crystal, symmetry, method, surface energy per unit area [J m⁻²]
AlNa3O4(121) surface, "Imma, #74", DFT-r2SCAN, 0.38